First-principles data

The reaction SiH2Cl* → SiHCl* + H* (decomposition of an adsorbed fragment; the group's H moves to a surface Si atom that is three or more bonds from its site, and its Si atom bonds to a surface Si atom that is two bonds from its site) at the two atoms of one dimer (Si-SiH2Cl and Si-Cl) on otherwise clean silicon (001)-2×1 surface with one germanium atom just beneath the site (2.36 nm² cell) was studied in transition-state theory on r2SCAN+rVV10 (remark: this method missed its lab check on barriers; a bare dimer is flat rather than buckled in some state; a lower path may exist; a spin crossing wasn't calculated; its electronic state is in doubt), where its log10 k (k in s⁻¹) at 400 °C equals 6.4, its log10 k (k in s⁻¹) at 600 °C equals 7.9, its log10 k (k in s⁻¹) at 800 °C equals 8.8 and its log10 k (k in s⁻¹) at 1000 °C equals 9.5.
The reaction CH3* + H* → CH4(g) (recombinative desorption) at two top atoms that surface each other across a trough (Si-CH3 and Si-H) on H-terminated Si(110) except at the reaction site (1.25 nm² cell) was studied in transition-state theory on r2SCAN+rVV10 (remark: this method missed its lab check on barriers), where its log₁₀ of the first-order rate constant for crossing the barrier from the start of the path, in s⁻¹, at 400 °C equals -8.3, its log₁₀ of the first-order rate constant for crossing the barrier from the start of the path, in s⁻¹, at 600 °C equals -3.3, its log₁₀ of the first-order rate constant for crossing the barrier from the start of the path, in s⁻¹, at 800 °C equals -0.2 and its log₁₀ of the first-order rate constant for crossing the barrier from the start of the path, in s⁻¹, at 1000 °C equals 1.9.
The reaction O-H* + O-Si(nPr)Cl2* → (O)2Si(nPr)Cl* + HCl (later ligand exchange; following O-H* + Si(nPr)Cl3 → O-Si(nPr)Cl2* + HCl; the grafted Si is bonded to one O of the surface) on amorphous SiO2 with 4.1 OH per nm² (1.45 nm² cell) was studied in transition-state theory on HSE06-D3(BJ)//r2SCAN+rVV10 (remark: r2SCAN+rVV10 missed its lab check on barriers; a higher saddle may lie on the way; one patch of a glass that a learned potential made), where its log10 k (k in s⁻¹) at 100 °C equals -6.4, its log10 k (k in s⁻¹) at 200 °C equals -2.6, its log10 k (k in s⁻¹) at 300 °C equals -0.1 and its log10 k (k in s⁻¹) at 400 °C equals 1.6.
The reaction PH2* → PH* + H* (decomposition of an adsorbed fragment; the group's H moves to a surface As atom that is three or more bonds from its site, and its P atom bonds to a surface Ga atom that is two bonds from its site) at a threefold atom at the trench's edge and the dimer atom that it bears (Ga-PH2 and As-H) on otherwise clean GaAs(001)-β2(2×4) surface (2.55 nm² cell) was studied in transition-state theory on ωB97M-V//r2SCAN+rVV10 (remark: r2SCAN+rVV10 missed its lab check on barriers), where its log10 k (k in s⁻¹) at 400 °C equals 2.1, its log10 k (k in s⁻¹) at 550 °C equals 3.8 and its log10 k (k in s⁻¹) at 700 °C equals 5.0.
The reaction O-H* + HfCl4 → O-HfCl3* + HCl (first ligand exchange) on amorphous InGaZnO4 with a surface OH concentration of 6.9 per nm² (1.16 nm² cell) was studied in transition-state theory on r2SCAN+rVV10 (remark: this method missed its lab check on barriers; a more strongly bound state lies off this path; one patch of a glass that a learned potential made; the products lie above the transition state), where its log10 of the rate constant in s⁻¹ from the adsorbed state at 100 °C equals -0.7, its log10 of the rate constant in s⁻¹ from the adsorbed state at 200 °C equals 2.1, its log10 of the rate constant in s⁻¹ from the adsorbed state at 300 °C equals 4.0 and its log10 of the rate constant in s⁻¹ from the adsorbed state at 400 °C equals 5.3.
Within transition-state theory on HSE06-D3(BJ)//r2SCAN+rVV10 with a ωB97M-V cluster correction, the reaction Ge-H* + MoO2Cl2 → Ge-Cl* + MoHO2Cl (ligand's swap with surface hydrogen) on Ge(100)-(2×1), with one H on each dimer atom (1.28 nm² cell) (remark: not checked against measurements; the products lie above the transition state) is found to have a log10 of the rate constant in s⁻¹ from the adsorbed state at 300 °C of 4.2 and a log10 of the rate constant in s⁻¹ from the adsorbed state at 400 °C of 5.4.
Within transition-state theory on r2SCAN+rVV10, the reaction Cl* + H* → HCl(g) (recombinative desorption) at neighbouring atoms of two dimers in one row (Ge-Cl and Ge-H) on otherwise clean Ge(001) 2×1 surface with one substitutional Sn atom dimerised with the first atom (2.56 nm² cell) (remark: this method missed its lab check on barriers; the products lie above the transition state) is found to have a log10 k (k in s⁻¹) at 300 °C of 0.8, a log10 k (k in s⁻¹) at 400 °C of 2.6 and a log10 k (k in s⁻¹) at 500 °C of 3.9.
Within transition-state theory on rev-vdW-DF2//r2SCAN+rVV10, the reaction N-H* + AlMe3 → N-AlMe2* + CH4 (first ligand exchange) on β-Si3N4(0001) substrate with reactive-site densities of 6.0 NH2/nm² and 6.0 NH/nm² (1.50 nm² cell) (remark: r2SCAN+rVV10 missed its lab check on barriers) is found to have a log10 of the rate constant in s⁻¹ from the adsorbed state at 400 °C of 5.1.
Within transition-state theory on r2SCAN+rVV10, the reaction O-H* + HfCl4 → O-HfCl3* + HCl (first ligand exchange) on AlN(10-10) with OH on every surface Al and H on every surface N, one per atom (0.93 nm² cell) (remark: this method missed its lab check on barriers; a lower path may exist) is found to have a log10 of the rate constant in s⁻¹ from the adsorbed state at 100 °C of -3.8, a log10 of the rate constant in s⁻¹ from the adsorbed state at 200 °C of -0.3, a log10 of the rate constant in s⁻¹ from the adsorbed state at 300 °C of 1.9 and a log10 of the rate constant in s⁻¹ from the adsorbed state at 400 °C of 3.5.
Within transition-state theory on r2SCAN+rVV10, the reaction O-H* + MoCl5 → O-MoCl4* + HCl (first ligand exchange) on hydroxyl-terminated α-Al2O3(0001), 15.3 bridging OH per nm² (1.37 nm² cell) (remark: this method missed its lab check on barriers) is found to have a base-10 logarithm of the rate constant (s⁻¹) at 100 °C, with an intermediate as the initial state of 6.8, a base-10 logarithm of the rate constant (s⁻¹) at 200 °C, with an intermediate as the initial state of 8.2, a base-10 logarithm of the rate constant (s⁻¹) at 300 °C, with an intermediate as the initial state of 9.2 and a base-10 logarithm of the rate constant (s⁻¹) at 400 °C, with an intermediate as the initial state of 9.9.
The reaction F* + H* → HF (ligand's removal by adsorbed hydrogen; following HF → F* + H*) on clean Mo(110) (1.12 nm² cell) was studied in transition-state theory on r2SCAN+rVV10 (remark: not checked against measurements; the products lie above the transition state), where its log10 k (k in s⁻¹) at 100 °C equals -12.8, its log10 k (k in s⁻¹) at 200 °C equals -7.1, its log10 k (k in s⁻¹) at 300 °C equals -3.5 and its log10 k (k in s⁻¹) at 400 °C equals -0.9.
Within transition-state theory on HSE06-D3(BJ)//r2SCAN+rVV10, the reaction Bi (adatom) + Ge (top layer) → Bi (top layer) + Ge (adatom) (an adatom's exchange into the top layer) on adsorbate-free Ge(001)-(2×1) (2.56 nm² cell) (remark: not checked against measurements) is found to have a log10 k (k in s⁻¹) at 300 °C of 6.4, a log10 k (k in s⁻¹) at 400 °C of 7.3 and a log10 k (k in s⁻¹) at 500 °C of 8.0.
Within transition-state theory on ωB97M-V//r2SCAN+rVV10, the reaction PH2* → PH* + H* (decomposition of an adsorbed fragment; the group's H moves to a surface Si atom that is two bonds from its site) at two neighbouring atoms of a step's edge (Si-PH2 and bare Si) on 4H-polytype SiC, (000-1) surface with bilayer steps, remaining dangling bonds terminated by H (2.62 nm² cell) (remark: r2SCAN+rVV10 missed its lab check on barriers) is found to have a log10 k (k in s⁻¹) at 1100 °C of 11.2, a log10 k (k in s⁻¹) at 1350 °C of 11.5 and a log10 k (k in s⁻¹) at 1600 °C of 11.6.
The etch step *RuO3 + *Cl → RuO3Cl(g) (the Ru is an adatom, and takes Cl from the terrace) on Ru(0001) with 4.0 Cl/nm² on the terrace (1.01 nm² cell) was studied in transition-state theory on RPBE//r2SCAN+rVV10 (remark: not checked against measurements; a higher saddle may lie on the way; a lower path may exist; a structure isn't fully relaxed; the products lie above the transition state), where its log10 k for crossing the barrier at 25 °C (k in s⁻¹) equals -1.2, its log10 k for crossing the barrier at 250 °C (k in s⁻¹) equals 5.2 and its log10 k for crossing the barrier at 600 °C (k in s⁻¹) equals 8.6.
Within transition-state theory on r2SCAN+rVV10, the reaction OH* + H* → O* + H2(g) (elimination from an adsorbed fragment; the group's H leaves with the other site's H) at two neighbouring top atoms (Ga-OH and Ga-H) on GaN(0001) surface with spectator H adatoms away from the reaction site (H on three top atoms in four, 1.05 nm² cell) (remark: not checked against measurements; the surface rearranged as it relaxed) is found to have a log10 k (k in s⁻¹) at 700 °C of 5.0, a log10 k (k in s⁻¹) at 900 °C of 6.2 and a log10 k (k in s⁻¹) at 1100 °C of 7.0.
Within transition-state theory on rev-vdW-DF2//r2SCAN+rVV10, the reaction H* + H* → H2(g) (recombinative desorption) at the two atoms of one dimer (Si-H and Si-H) on otherwise clean Si0.25Ge0.75(001)-(2×1) strained to the Si lattice constant (−3.0%) (2.36 nm² cell) (remark: r2SCAN+rVV10 missed its lab check on barriers; one random arrangement of the alloy) is found to have a log10 k (k in s⁻¹) at 300 °C of -5.8, a log10 k (k in s⁻¹) at 400 °C of -2.9 and a log10 k (k in s⁻¹) at 500 °C of -0.8.
Within transition-state theory on r2SCAN+rVV10, the reaction PH2C(CH3)3(g) → PHC(CH3)3* + H* (dissociative adsorption; PHC(CH3)3 goes to the In atom and H to the P atom) at two bonded surface atoms (bare In and bare P) on clean InP(110) surface (1.47 nm² cell) (remark: this method missed its lab check on barriers) is found to have a log10 of the rate constant (s⁻¹) for reaction from the adsorbed state at 400 °C of 3.7, a log10 of the rate constant (s⁻¹) for reaction from the adsorbed state at 550 °C of 5.4 and a log10 of the rate constant (s⁻¹) for reaction from the adsorbed state at 700 °C of 6.6.
Within transition-state theory on rev-vdW-DF2//r2SCAN+rVV10, the reaction O-Hf(C5H5)(NMe2)2* + O3 → O-Hf(C5H5)(NMe2)(NMeCH2-OOOH)* (oxidant's insertion; following O-H* + HfCp(NMe2)3 → O-Hf(C5H5)(NMe2)2* + HNMe2; the grafted Hf is bonded to two O of the surface) on hydroxylated monoclinic HfO2(-111) with 2.3 terminal and 2.3 bridging OH/nm² (1.31 nm² cell) (remark: not checked against measurements; a barrierless path may exist; a higher saddle may lie on the way; an electron probably moves on adsorption; its electronic state is in doubt; one determinant describes ozone poorly; the surface has already gained unpaired spins) is found to have a log10 of the rate constant in s⁻¹ from the adsorbed state at 100 °C of 1.4, a log10 of the rate constant in s⁻¹ from the adsorbed state at 200 °C of 3.9, a log10 of the rate constant in s⁻¹ from the adsorbed state at 300 °C of 5.6 and a log10 of the rate constant in s⁻¹ from the adsorbed state at 400 °C of 6.8.
The reaction O-H* + TiCl4 → O-TiCl3* + HCl (first ligand exchange) on β-Ga2O3(010), hydroxylated, terminal OH 5.8 nm⁻², bridging OH 5.8 nm⁻² (1.37 nm² cell) was studied in transition-state theory on HSE06-D3(BJ)//r2SCAN+rVV10 (remark: r2SCAN+rVV10 missed its lab check on barriers; other bonds change too; the products lie above the transition state), where its base-10 logarithm of the rate constant (s⁻¹) at 100 °C, with an intermediate as the initial state equals 5.0, its base-10 logarithm of the rate constant (s⁻¹) at 200 °C, with an intermediate as the initial state equals 6.6, its base-10 logarithm of the rate constant (s⁻¹) at 300 °C, with an intermediate as the initial state equals 7.6 and its base-10 logarithm of the rate constant (s⁻¹) at 400 °C, with an intermediate as the initial state equals 8.4.
Within transition-state theory on RPBE//r2SCAN+rVV10, the reaction Cl* + H* → HCl(g) (recombinative desorption) at neighbouring atoms of two dimers in one row (Si-Cl and Si-H) on otherwise clean Si0.75Ge0.25(001)-2×1, strained to the lattice of Si (−1.0%) (2.36 nm² cell) (remark: r2SCAN+rVV10 missed its lab check on barriers; one random arrangement of the alloy; the products lie above the transition state; the saddle may be that of another motion) is found to have a log10 k (k in s⁻¹) at 400 °C of -1.2, a log10 k (k in s⁻¹) at 600 °C of 2.4, a log10 k (k in s⁻¹) at 800 °C of 4.7 and a log10 k (k in s⁻¹) at 1000 °C of 6.2.
The etch step *AlF + *F → AlF2(g) (the Al is an adatom, and takes F from the terrace) on RuAl(110) with 4.0 F per nm² on its terrace (1.00 nm² cell) was studied in transition-state theory on r2SCAN+rVV10 (remark: not checked against measurements; a higher saddle may lie on the way; r2SCAN+rVV10's magnetism here may be an artefact; the products lie above the transition state), where its log10 k for crossing the barrier at 25 °C (k in s⁻¹) equals 10.6, its log10 k for crossing the barrier at 250 °C (k in s⁻¹) equals 11.6 and its log10 k for crossing the barrier at 600 °C (k in s⁻¹) equals 12.1.
The reaction Si (adatom) + Sb (top layer) → Si (top layer) + Sb (adatom) (an adatom's exchange into the top layer) on clean Si(001)-2×1, with its top layer of Sb (2.36 nm² cell) was studied in transition-state theory on HSE06-D3(BJ)//r2SCAN+rVV10 (remark: not checked against measurements), where its log10 k (k in s⁻¹) at 400 °C equals 5.7, its log10 k (k in s⁻¹) at 600 °C equals 7.3, its log10 k (k in s⁻¹) at 800 °C equals 8.3 and its log10 k (k in s⁻¹) at 1000 °C equals 8.9.
Within transition-state theory on RPBE//r2SCAN+rVV10, the reaction Zn (adatom) + Ga (top layer) → Zn (top layer) + Ga (adatom) (an adatom's exchange into the top layer) on clean GaP(110) (1.25 nm² cell) (remark: not checked against measurements) is found to have a log10 k (k in s⁻¹) at 400 °C of 3.2, a log10 k (k in s⁻¹) at 550 °C of 4.9 and a log10 k (k in s⁻¹) at 700 °C of 6.2.
The reaction O-H* + GaCl3 → O-GaCl2* + HCl (first ligand exchange) on hydroxylated wurtzite ZnO(0001), with 5.6 bridging OH per nm² (1.08 nm² cell) was studied in transition-state theory on rev-vdW-DF2//r2SCAN+rVV10 (remark: r2SCAN+rVV10 missed its lab check on barriers; the polar slab has an unscreened field; the products lie above the transition state; the saddle may be that of another motion), where its base-10 logarithm of the rate constant (s⁻¹) at 100 °C, with an intermediate as the initial state equals -9.4, its base-10 logarithm of the rate constant (s⁻¹) at 200 °C, with an intermediate as the initial state equals -4.4, its base-10 logarithm of the rate constant (s⁻¹) at 300 °C, with an intermediate as the initial state equals -1.1 and its base-10 logarithm of the rate constant (s⁻¹) at 400 °C, with an intermediate as the initial state equals 1.2.